Calculated properties

- Pb2VMo2Se10 (P-3m1): PBEsol+DMFT largest lasting moment of a d shell in the paramagnet 1.286 μB, largest instantaneous moment of a d shell 2.157 μB, mass enhancement of the quasiparticles 1.554
- F₃HLi₄ (#221), -0.75% uniaxial strain along [111]: DFT (LDA) volume 8 Å³/atom
- Al₂Hg₂Y (#139), on the lattice of YAu2Al2: hybrid DFT (HSE06) density of states within about 0.2 eV of the Fermi level 0.205 states/eV per atom
- nitrogen (#12): HLE16 electron effective mass 3.13 m_e
- Nb₂Ta (#227): DFT (PBEsol) density of states within about 0.2 eV of the Fermi level 0.780 states/eV per atom
- AsB₄P₃ (#121): PET-OMat-S (machine-learned potential) shear modulus (Hill average) 139.6 GPa, Young's modulus (Hill average) 315.7 GPa, elastic constant C11 296.2 GPa, elastic constant C12 66.58 GPa, elastic constant C13 65.37 GPa, elastic constant C33 295.2 GPa
- CaCuSe₄Zn₂ (#121), +2.4% uniaxial strain along [110]: DFT (r2SCAN) mean transverse strain -1.019 %
- PbPtSr (#198): TASK calculated band gap 0.0 eV
- ordered Mg₀.₈Zn₀.₂S₀.₈Se₀.₂ (#1): DFT (PBEsol) electron effective mass 0.22 m_e
- SrPbLa2CoTe2O12 (R3): hybrid DFT (HSE06) electron effective mass 0.72 m_e
- Fe₅Sn₇ (#107): DFT (LDA) density of states within about 0.4 eV of the Fermi level 0.902 states/eV per atom, spin polarisation near the Fermi level -34.69 %, largest spin moment on one atom 1.842 μB
- CoGeRh₂ (#139), on the lattice of Rh2CoPb: DFT (r2SCAN) (remark: doubtful: it relaxed to a cell whose proportions differ from the given one's by over 8%) elastic constant C33 93.43 GPa, elastic constant C44 42.25 GPa, largest spin moment on one atom 2.174 μB
- AlCu₄ (#198), -1% biaxial strain in the (110) plane: DFT (r2SCAN) (remark: doubtful) density of states within about 0.4 eV of the Fermi level 0.286 states/eV per atom
- Cu₂PdZn₂ (#166): GAM formation energy -0.2 eV/atom
- Cu₂GeHgSe₃Te (#8), +1.2% uniaxial strain along [010]: DFT (r2SCAN) lattice constant a 8.358 Å, lattice constant b 8.427 Å, lattice constant c 6.944 Å, density 6.440 g/cm³, mean distance to the nearest neighbour 2.470 Å, shortest distance from Cu to its first shell of neighbours 2.411 Å
- FeIn₅Ru₄ (#123), at 2.5 GPa: DFT (PBEsol) lattice constant a 3.183 Å, lattice constant c 15.64 Å, density 10.84 g/cm³, mean distance to the nearest neighbour 2.731 Å, shortest distance from In to its first shell of neighbours 2.712 Å, longest distance from In to its first shell of neighbours 3.183 Å